[LAK on r²SCAN geometries] non-crystalline InGaZnO₄, O atom (bonded to 1 In and 2 Ga; 3.19 Å from the defect) at an O vacancy (charge +2; the missing O was bonded to 1 In, 2 Ga and 1 Zn; nearest metals Ga at 2.2 Å, Ga at 2.2 Å, In at 2.3 Å, Zn at 2.7 Å and In at 3.3 Å) (remark: such values missed their lab check; a learned potential made the glass): C_Q (e²qQ/h) of ¹⁷O = 4.73 MHz